| formula | system | theory | remark | minimum segregation energy over all sites, relative to the most stable bulk W site (negative if bound) [eV] |
|---|---|---|---|---|
| Al-doped Σ5 (210)[001] symmetric tilt grain boundary in bcc W | 1.11 solute atoms per nm² | RPBE | the same calculation in r2SCAN missed its lab check | -0.82 |